First-principles data

Task: estimate the EAM (force field) result for AuPt (space group Pm$\bar{3}$m).
Answer: arithmetic mean of the Voigt and Reuss shear moduli 32.57 GPa, modulus of elasticity (Hill average) 93.22 GPa, energy relative to the P$\bar{6}$m2 phase -45.24 meV/atom and VRH Poisson's ratio 0.431

Q: What does MACE-MPA-0 (machine-learned potential) give for TaAlN2 (space group P-3m1)?
A: The arithmetic mean of the Voigt and Reuss shear moduli is 151.1 GPa, the modulus of elasticity (Hill average) is 381.3 GPa, the elastic stiffness constant C$_{11}$ is 534.0 GPa, the elastic stiffness constant C$_{12}$ is 172.1 GPa, the elastic stiffness constant C$_{13}$ is 101.0 GPa and the elastic stiffness constant C$_{33}$ is 585.4 GPa.

Q: What does PET-OMat-S (machine-learned potential) give for NiCo$_5$Fe$_6$ (space group Cmmm)?
A: The arithmetic mean of the Voigt and Reuss shear moduli is 58.69 GPa, the modulus of elasticity (Hill average) is 158.0 GPa, the VRH Poisson's ratio is 0.346, the longitudinal sound velocity v$_l$ (polycrystalline) is 5.483 km/s, the polycrystalline transverse sound velocity is 2.660 km/s and the Debye temperature Θ$_D$ from the average sound velocity is 394.4 K.

Q: What does GFN1-xTB (tight binding) give for rutile (TiO$_2$)?
A: The arithmetic mean of the Voigt and Reuss shear moduli is 87.76 GPa, the modulus of elasticity (Hill average) is 219.2 GPa and the energy relative to the C2/m phase is 6.67 meV/atom.
When it is measured, the shear modulus is 111.5 GPa (rutile, polycrystal, 298 K) and the Young's modulus is 284.2 GPa (rutile, polycrystal, 298 K).